Bi2RuAlO6 in No. 148 ((0001) in-plane biaxial strain of +1.5%) was studied in r²SCAN, where its relative change in the (0001) interplanar spacing equals -0.939 %.